## OH-terminated α-cristobalite SiO2(101) with 4.9 OH nm⁻² as single silanols, reaction O-La(C5H5)2* + H2O → O-La(C5H5)(OH)* + CpH (co-reactant's ligand exchange; following O-H* + LaCp3 → O-La(C5H5)2* + CpH; the grafted La is bonded to two O and two OH of the surface), cell area 1.63 nm²
r2SCAN+rVV10 results
remark: this method missed its lab check on barriers; a lower path may exist
E_a (from the adsorbed state): 1.06 eV
barrier height measured from the separated reactants: 0.22 eV
reverse activation energy relative to the adsorbed products: 0.37 eV
effective activation barrier E_eff (maximum height of any state above any preceding state, desorption included): 1.14 eV

## bare Ge(100)-p(2×2), buckled-dimer reconstruction, reaction Ti(NMe2)3* → Ti(NMe2)2* + NMe2* (further dissociation; following Ti(NMe2)4 → Ti(NMe2)3* + NMe2*; the grafted Ti is bonded to one Ge of the surface), 1.28 nm² supercell
rev-vdW-DF2//r2SCAN+rVV10 results
remark: not checked against measurements; the reference surface isn't in its lowest form
barrier height: 2.77 eV
ΔE‡_rev: 0.09 eV